HSE06 predicts that the Ru2MoNb3 (010) surface (space group #65) (slab thickness = 13.4 Å) has a work function of 4.51 eV.